Crystal  Symmetry  Theory  E<sub>form</sub> [eV per atom]  experiment
monoclinic SmZrF<sub>7</sub>  #4  r²SCAN  -4.22  -
monoclinic Ru<sub>2</sub>Ir<sub>3</sub>  #15  r²SCAN  -0.03  -
rhombohedral ZnAlPSe  #160  HSE06  -0.79  -
monoclinic ordered CuGe<sub>0.875</sub>Si<sub>0.125</sub>ON  #8  r²SCANh  -0.76  -
monoclinic V<sub>5</sub>C<sub>2</sub>  #12  r²SCAN  -0.43  -
trigonal Bi<sub>3</sub>Ge<sub>6</sub>MoO<sub>18</sub>  #143  r²SCANh  -1.62  -
rhombohedral RbNiAsO<sub>4</sub>  #148  HSE06  -1.60  -
double perovskite Sr<sub>2</sub>CaUO<sub>6</sub>  -  r²SCAN  -3.39  -
tetragonal CuZn<sub>2</sub>AlTe<sub>4</sub>  #121  HSEsol  -0.54  -
α-Ta<sub>5</sub>Si<sub>3</sub>  -  r²SCAN  -0.67  formation enthalpy = -76 kcal/mol (298 K)
monoclinic ordered Ba<sub>3.75</sub>Sr<sub>0.25</sub>OF<sub>6</sub>  #8  PBE0  -3.79  -
rhombohedral LaEuN<sub>2</sub>  #166  r²SCAN+rVV10  -1.37  -